Simulation summary

Task: estimate the r²SCAN result for an Al dopant on a Zn site complexed with a Na dopant on a Zn site (Al_Zn–Na_Zn) in wurtzite zinc monoxide (space group P63mc, No. 186) (in its lowest form at each charge) (remark: not checked against measurements).
Answer: relaxation volume in charge state 0 1.2 Å3, strain derivative of the formation energy in charge state 0 under tensile biaxial strain in the (001) plane -34 meV/%, lowest slope of formation energy vs. tensile strain among defect orientations, uniaxial stress along [100], charge 0 -19 meV/% and maximum ∂E_form/∂ε over orientations, uniaxial tension along [100] with lateral relaxation, charge state 0 -2 meV/%

Q: What does r²SCAN give for Be on Si's site next to P on C's site in 4H-SiC (space group P63mc) (in its lowest form at each charge) (remark: not checked against measurements)?
A: The defect relaxation volume in charge state -1 at EF = E_VBM is 9.4 Å3, the V_rel (q = -1, EF = CBM) is 9.0 Å3, the dE_f/dε_∥ ((001) biaxial strain, tension positive, charge state -1, EF = E_VBM) is -205 meV/%, the strain sensitivity of the defect formation energy under [100] uniaxial tensile stress, signed minimum over orientations (q = -1, Fermi level at VBM) is -88 meV/% and the maximum strain derivative of the defect formation energy over orientations, uniaxial tension along [100], charge state -1, Fermi level at the VBM is -79 meV/%.

Task: estimate the DD-r²SCAN result for Sc on Ga's site next to a vacancy of N in wurtzite GaN (space group P63mc) (in its lowest form at each charge) (remark: not checked against measurements).
Answer: defect relaxation volume in charge state +1 at EF = E_VBM 3.0 Å3, V_rel (q = +1, EF = CBM) 9.0 Å3, dE_f/dε_∥ ((001) biaxial strain, tension positive, charge state +1, EF = E_VBM) -130 meV/%, strain sensitivity of the defect formation energy under [100] uniaxial tensile stress, signed minimum over orientations (q = +1, Fermi level at VBM) -56 meV/% and maximum strain derivative of the defect formation energy over orientations, uniaxial tension along [100], charge state +1, Fermi level at the VBM -19 meV/%

Task: estimate the HSE result for a Hf dopant on an In site complexed with an In vacancy (Hf_In–V_In) in zinc-blende indium monophosphide (space group F-43m, No. 216) (in the lowest form on its migration path) (remark: the same calculation in r2SCAN missed its lab check).
Answer: defect relaxation volume in charge state -2 at EF = E_VBM -17.6 Å3 and V_rel (q = -2, EF = CBM) -45.9 Å3

Task: estimate the HSE result for a Lu dopant on a Hf site complexed with a Ti dopant on a Hf site (Lu_Hf–Ti_Hf) in monoclinic hafnium dioxide (space group P21/c, No. 14) (in its lowest form at each charge) (remark: not checked against measurements).
Answer: relaxation volume in charge state 0 0.0 Å3

Q: What does HSE give for Au on a lattice site complexed with S on a lattice site (Au_Si–S_Si) in c-elemental silicon (in its lowest form at each charge)?
A: The defect relaxation volume in charge state -1 at EF = E_VBM is 1.9 Å3, the V_rel (q = -1, EF = CBM) is 4.7 Å3, the dE_f/dε_∥ ((001) biaxial strain, tension positive, charge state -1, EF = E_VBM) is -14 meV/%, the strain sensitivity of the defect formation energy under [110] uniaxial tensile stress, signed minimum over orientations (q = -1, Fermi level at VBM) is -10 meV/% and the maximum strain derivative of the defect formation energy over orientations, uniaxial tension along [110], charge state -1, Fermi level at the VBM is -3 meV/%.

Task: estimate the r²SCAN result for one S atom captured by the Si monovacancy in rhodium monosilicide (RhSi) (space group Pnma, No. 62) (S next to 6 Rh and 2 Si) (remark: rough, from a coarse k-mesh).
Answer: relaxation volume 1.6 Å3

Q: What does r²SCAN give for an Al dopant on a Zr site complexed with a Cl dopant on an O site (Al_Zr–Cl_O) in monoclinic zirconium oxide (space group P21/c, No. 14) (in its lowest form at each charge) (remark: not checked against measurements)?
A: The relaxation volume in charge state 0 is 5.8 Å3, the strain derivative of the formation energy in charge state 0 under tensile biaxial strain in the (001) plane is 35 meV/% and the strain derivative of the defect formation energy under uniaxial tension along [100], charge state 0 is -26 meV/%.